Compound	Symmetry	System	Theory	Remark	Result
AgSrSi	P63/mmc	cell parameters taken from SrCuSi	LDA+SOC	doubtful: the average over energy may be far from the value at the Fermi level itself, and can even change the other way	DOS within ~0.2 eV of EF 0.537 states/eV per atom
SnAs3	Pmm2	-	PBEsol+D3(BJ)	-	DOS within ~0.2 eV of EF 0.453 states/eV per atom
In2AlMg	I-4m2	+1.5% isotropic strain within the (001) plane	HSE06 hybrid DFT	-	DOS within ~0.2 eV of EF 0.365 states/eV per atom; Fermi velocity averaged over the Fermi surface 13.17 10⁵ m/s; mean in-plane normal stress in the tension-positive convention 1.456 GPa
SnGe4C	I-4m2	+0.75% isotropic strain within the (001) plane	HSE06 hybrid DFT	doubtful: the average over energy may be far from the value at the Fermi level itself, and can even change the other way	DOS within ~0.2 eV of EF 0.074 states/eV per atom
MoTi2	Cmcm	-	HSE06 hybrid DFT	-	DOS within ~0.2 eV of EF 0.784 states/eV per atom
CdSn3O4	Amm2	-	r²SCAN+rVV10	-	DOS within ~0.2 eV of EF 0.033 states/eV per atom
Cu4RbS3	P4/mmm	-	DFT-LDA	-	DOS within ~0.2 eV of EF 0.450 states/eV per atom
InPt4Ba	F-43m	-	optB86b-vdW	-	DOS within ~0.2 eV of EF 0.312 states/eV per atom